Computed values

At the PBEsol on r²SCAN+rVV10 geometries level, a Pca2_1 Hf0.5Zr0.5O2(111) ferroelectric capacitor with Ir(111) electrodes under short-circuit boundary conditions (6 cation planes thick, ordered alloy, fcc Ir strained to fit the film, abrupt single-domain model, polarization counted from cubic fluorite, polarized from bottom to top, with one O vacancy just above cation plane 5 from the bottom (by its place in the cubic fluorite), on a site that is threefold in the bulk, one per 45 Å², neutral cell) (remark: not checked against measurements; the vacancy moved to another sort of site, and these values are for that one) shows an E_f(vacancy) (vs. O2 at 0 K, uncorrected) of 3.10 eV.
At the RPBE on r²SCAN+rVV10 geometries level, a ferroelectric Pca2_1 Hf0.5Zr0.5O2(001) film sandwiched between Ru(0001) electrodes under short-circuit conditions (8 cation planes thick, ordered alloy, hcp Ru strained to fit the film, abrupt single-domain model, polarization counted from cubic fluorite, polarized from bottom to top, with one O vacancy in the outermost layer at the top interface, one per 79 Å², neutral cell) (remark: not checked against measurements; the electrode is strained by up to 5.9%) shows an E_f(vacancy) (vs. O2 at 0 K, uncorrected) of 3.47 eV.